Crystal, System, Method, Remark, Reacting Si-O distance at the transition state [Å], Reacting Si-W distance at the transition state [Å], Reacting O-W distance at the transition state [Å]
clean W(110) surface, "reaction Si(OH)(OtBu)3 → Si(OH)(OtBu)2* + OtBu* (Si(OH)(OtBu)3 = tris(tert-butoxy)(hydroxy)silane) at a full inhibitor layer of (dimethylamino)trimethylsilane (bound by SiMe3(NMe2) → SiC5H14N* + ½ H2; 2.0 per nm²), less one molecule per cell,, A = 1.48 nm² per cell", r²SCAN+rVV10, an unconfirmed saddle, 2.26, 2.77, 2.17